DFT results

## a-Si3N4 slab terminated by NH2 (4.3 nm⁻²) and NH (4.3 nm⁻²), (1,3-cyclohexadiene)(p-cymene)ruthenium adsorbed, 1.16 nm² cell, gas at 10 Pa
transition-state theory on optB88-vdW//r2SCAN+rVV10 results
remark: not checked against measurements; one patch of a glass that a learned potential made; the slab has a lower form
log10 of the equilibrium site occupancy (fraction of sites) by the intact molecule at 250 °C, neglecting reactions: -3.7